When substitutional Ge on the Ni site in amorphous Ni₆₀Nb₄₀ (sample mean, one value per site) is calculated with r²SCAN (remark: not checked against measurements; a learned potential made the glass; only 2 sites gave a value), the substitution energy (against bulk Ge and bulk Ni) is -0.34 eV.

When the reaction Ti-O + H2S → Ti-SH + H-O of one molecule with one Ti-O bond in a-TiO₂ (one representative bond, d(Ti–O) = 1.94 Å, forming ∠Ti–O–Ti = 113° and 134°, attacked Ti bound to 6 O, leaving O to 3 Ti) is calculated with r2SCAN on r2SCAN+rVV10 geometries (remark: the same calculation in r2SCAN+rVV10 missed its lab check on reaction energies; a learned potential made the glass; other bonds change too; the search is unsure in glasses with a metal; the molecule splits at another bond first), the reaction energy (from the free gas and the empty glass, negative if favourable) is 2.10 eV.

When an Al atom (in C3H8AlO2; bonded to 2 O, and to 2 O of the surface) of the adsorbed product of the step O-AlMe(OiPr)* + H2O → O-Al(OH)(OiPr)* + CH4 (earlier: AlMe2(OiPr) monomer binds at O-H and loses Me as CH4) on hydroxylated hexagonal La2O3(0001), with 10.0 OH per nm² (coverage 0.83 per nm²) is calculated with HSE06 ΔSCF on r2SCAN+rVV10 geometries (remark: not checked against measurements; one of several forms of this termination; the surface is metastable, as it has a lower form; the product may have lower forms; a little less sure, as it converged slowly), the core-level Al 2p3/2 binding-energy shift (relative to Al bonded to O and 2 C in gaseous AlMe2(OiPr)) is -2.25 eV.

We ran r2SCAN molecular dynamics on the recoil ejection of SiH3 from the surface of Si(111):H (1 H per top Si) + 3.5 HCl/nm² (single 3.985 eV recoil event, entire SiH₃ fragment knocked perpendicularly away from the surface, initially held by 1 Si–Si bond with its Si atom 0.89 Å lower than the highest atom, lateral cell area 1.15 nm², 0 K) and found that its gain in potential energy (at 10.48 fs) is 0.67 eV, its gain in potential energy (at 23.16 fs) is 1.60 eV, its gain in potential energy (at 38.56 fs) is 2.34 eV, its gain in potential energy (at 60.56 fs) is 2.99 eV and its gain in potential energy (at 91.36 fs) is 3.57 eV.

We ran r²SCAN on the point defect La_Ga in alpha-Ga₂O₃ (space group No. 167) (charge state 0, optimized geometry with off-center La) and found that its displacement of La from the lattice site is 0.51 Å.

When a 5-atom Zn cluster on bare β-Si₃N₄(0001) (lowest-lying isomer found, unreacted with the support) is calculated with rev-vdW-DF2 (remark: the same calculation in r2SCAN+rVV10 missed its lab check; the intact adatom is only metastable; the surface is metastable, as it has a lower form), the binding energy per atom against isolated adatoms (positive if bound) is 0.15 eV and the energy to detach one atom as an isolated adatom is 0.20 eV.

When an O atom (in C2H6OSSb; bonded to C and Sb; accepting an H bond from O) of the adsorbed product of the step O-Sb(OEt)2* + H2S → O-Sb(OEt)(SH)* + EtOH (earlier: Sb(OEt)3 binds at O-H and loses OEt as EtOH) on α-cristobalite SiO₂(101) with 4.9 Q³ silanols/nm² (adsorption density 0.61 nm⁻²) is calculated with r2SCAN ΔSCF on r2SCAN+rVV10 geometries (remark: its lab check passed, but had no case like this; the product may have lower forms), the initial-state part of the O 1s shift (relative to the substrate's own line) is 0.04 eV.

We ran PBEsol with a finer k-mesh on r2SCAN+rVV10 geometries on a short-circuited W(110)/Hf₀.₅Zr₀.₅O₂(001)/W(110) capacitor with a polar Pca2_1 film (8 cation planes, ordered alloy, bcc W in-plane strained to the film, abrupt interfaces and one domain, polarization from a cubic fluorite reference pointing toward the top interface, single H atom inserted between cation planes 1 and 2 from the bottom, one per 79 Å², neutral) (remark: not checked against measurements) and found that its formation energy of the added H (relative to H2 at 0 K, uncorrected) is 0.73 eV.

We ran HISS on the Vac_O–Si_Hf pair in monoclinic HfO₂ (at the O site with 3 Hf neighbors (average distance 2.08 Å), spin moment 0 μB in the +2 charge state and 1 μB in the +1 charge state) (remark: one charge is never the lowest (negative U); such values missed their lab check) and found that its vertical emission energy if radiative (electron capture at charge +2) is 0.26 eV and its vertical photoionization energy (electron release from charge +1) is 3.20 eV.

When an O vacancy near the interface of amorphous Al2O3 on β-Ga2O3(-201) (5.0 Å into the amorphous Al2O3 from interface 1) is calculated with HSE (remark: one site in one model; shallow levels aren't counted; a lower structure may be missing), the stable charge across the gap of β-Ga2O3 is 2 e.

We ran BEEF-vdW on rev-vdW-DF2 geometries on an ordered monolayer of the alcohol C4H10O (R-OH → RO* + ½ H2, R = butyl) on bare Ag(111) surface (grafting density 4.63 molecules/nm², 1 per simulation cell) (remark: not checked against measurements) and found that its reaction energy per molecule (from the uncoated surface and the gas, negative if favourable) is 0.24 eV and its work function of the uncoated surface is 4.65 eV.

We ran r2SCAN+rVV10//rev-vdW-DF2 on H abstraction from CH₃OH* forming CH₃O* and H* on Ir(211) functionalized with 1.6 acac per nm² (1.82 nm² cell, acac: acetylacetonate) (remark: not checked against measurements; the layer has a lower arrangement that the search missed; the search may have missed a lower arrangement of the layer) and found that its reaction energy (each species adsorbed separately) is -0.55 eV.

When a Ga atom (neighbours O at 1.81, 1.83, 1.87 and 1.88 Å; nearest metal In at 2.93 Å; 3.88 Å from the defect) at interstitial H (charge +1; as a hydroxyl; nearest metals Ga at 2.3 Å, Ga at 2.6 Å, In at 2.6 Å, In at 3.0 Å and Ga at 3.0 Å) in amorphous In-Ga-Zn-O (In:Ga:Zn = 2:3:1) is calculated with r²SCAN (remark: such values missed their lab check; a learned potential made the glass), the quadrupole coupling C_Q of ⁷¹Ga is -23.5 MHz and the field-gradient asymmetry η is 0.45.

We ran DD-RSH-CAM on the point defect Feᵢ in yttrium aluminum garnet (Al₅Y₃O₁₂) (remark: a lower state may be missing; less sure for a partly filled d or f shell; the host's gap may be too wide; this method missed its lab check) and found that its transition level above valence band (+3/+2) is 3.45 eV, its transition level below conduction band (+3/+2) is 4.63 eV, its transition level above valence band (+2/+1) is 6.65 eV, its transition level below conduction band (+2/+1) is 1.43 eV, its transition level above valence band (+1/0) is 7.34 eV and its transition level below conduction band (+1/0) is 0.74 eV.

When InMe3 adsorbed on GaN(10-10), with one OH on each top Ga and one H on each top N (coverage 1.01 per nm², reacted: split into InC2H7O (with OH from the surface, on O) and CH3 (on Ga), 1 In-C bond opened) is calculated with RPBE-D3//r2SCAN+rVV10 (remark: not checked against measurements; other products may be lower), the reactive adsorption energy from the gas (negative if exothermic) is -1.09 eV.

When an O atom (bonded to 2 Ga and 2 Zn at 1.87 to 2.21 Å) in amorphous gallium-zinc oxide (1:1 Ga:Zn) (pristine, quenched model 8) is calculated with LAK on r2SCAN geometries (remark: such values missed their lab check; a learned potential made the glass; the sign means little, as η is near 1), the quadrupole coupling C_Q of ¹⁷O is 1.99 MHz.

We ran r²SCAN on Cl added to a Si dangling bond backed by two C and one N, near the interface between nitrided SiO₂ and the (112̄0) face of 4H-SiC (depth 0.7 Å in 4H-SiC, interface 1) (remark: one site in one model; the site was built around H, so may be tight; a lower structure may be missing; includes a wider rearrangement of the stack; not checked against measurements) and found that its binding energy (positive if bound) relative to a free Cl atom (charge 0 before and after) is 4.66 eV, its binding energy (positive if bound) relative to a free Cl atom (Fermi level at the VBM of 4H-SiC) is 3.75 eV, its binding energy (positive if bound) relative to a free Cl atom (Fermi level at mid-gap of 4H-SiC) is 4.66 eV and its binding energy (positive if bound) relative to a free Cl atom (Fermi level at the CBM of 4H-SiC) is 4.43 eV.

When Au/Mo(100) (single adatom) is calculated with transition-state theory on RPBE with PBEsol's prefactor (remark: the same calculation in r2SCAN+rVV10 missed its lab check on barriers), the rate per path of hopping in the second easiest direction (25 °C) is 430000 s⁻¹, the rate per path of hopping in the second easiest direction (100 °C) is 9e+06 s⁻¹, the rate per path of hopping in the second easiest direction (250 °C) is 2.8e+08 s⁻¹ and the rate per path of hopping in the second easiest direction (400 °C) is 1.9e+09 s⁻¹.

We ran PBEsol on r2SCAN+rVV10 geometries on a free-standing (111) film of 6 cation layers cut from polar orthorhombic (Pca21) Hf0.5Zr0.5O2 (polar axis c, Hf and Zr in alternate planes, 1×2 cell, with 2 × (OH⁻ added on the positive face and H⁺ added on the negative face), doped with 1 Si for Hf per 91 Å² cell, dopants in the middle layers) (remark: not checked against measurements) and found that its solution energy (taking up α-cristobalite and giving off monoclinic HfO2) is 2.021 eV per Si.

When a Zn atom (bonded to 5 O; 2.32 Å from the defect) at an O vacancy holding one H (charge +1; as H on metal; the missing O was bonded to 2 In, 1 Ga and 1 Zn; nearest metals Ga at 1.8 Å, Zn at 2.3 Å, In at 2.6 Å, In at 2.9 Å and In at 3.1 Å) in amorphous In-Ga-Zn oxide (In:Ga:Zn = 3:1:1) is calculated with r²SCAN (remark: such values missed their lab check; a learned potential made the glass), the quadrupole coupling C_Q of ⁶⁷Zn is 17.1 MHz and the field-gradient asymmetry η is 0.44.

When the reaction Hf-N + HCl → Hf-Cl + H-N of one molecule with one Hf-N bond in a-Hf₂Si₂O₅N₂ (scissile bond 2.01 Å, one site picked for a low-lying TS, Hf reaction center bound to 3 O and 2 N, departing N bound to 4 Hf at 96°, 103° and 151° from the scissile bond) is calculated with rev-vdW-DF2 on r2SCAN+rVV10 geometries (remark: the same calculation in r2SCAN+rVV10 missed its lab check on reaction energies; a learned potential made the glass; other bonds change too; the search is unsure in glasses with a metal; the molecule falls apart with no barrier; the attacked bond doesn't fully break), the reaction energy (from the free gas and the empty glass, negative if favourable) is -1.02 eV.

We ran DD-PBE0 on HSE06 geometries on the Mg_Hf–La_Hf pair in ZrHfO₄ (space group No. 7) (polar orthorhombic phase, Hf and Zr in alternate (001) planes, charge 0, spin 1/2, about C1 symmetry, nucleus: Hf with 8 O at 2.04 to 2.58 Å, 2.58 Å from the atom with the most spin) (remark: a lower, rearranged state exists) and found that its net spin on the atom (in its Voronoi cell) is -0.009 electrons.

We ran ωB97M-V/SMD//B3LYP-D4 on the aqueous oxidation of the Ge-Ge bond of Ge(GeH3)2(OH)-GeH3 (a cluster model of germanium) by peracetic acid (3 further explicit waters, etchant at 1 mol/L, one-step oxidation) (remark: this method missed its lab check; ωB97M-V's barriers for Ge and SiGe are far above those from measured etch rates) and found that its gas-phase electronic part of the Gibbs energy barrier at 25 °C is 44.9 kJ/mol, its continuum solvation part of the Gibbs energy barrier at 25 °C is 15.7 kJ/mol, its zero-point part of the Gibbs energy barrier at 25 °C is 1.5 kJ/mol and its thermal enthalpy part of the Gibbs energy barrier at 25 °C is -0.1 kJ/mol.

When the transition state of the gas-phase ligand exchange Mo(CH2CHCH2)Cp(CO)2 + SiH3N(CH3)2 → Mo(N(CH3)2)Cp(CO)2 + SiH3CH2CHCH2 (on the singlet potential energy surface) is calculated with ωB97X-D3(BJ), the Si-C distance (forming bond) is 2.01 Å and the Si-C Mayer bond order (forming bond) is 0.85.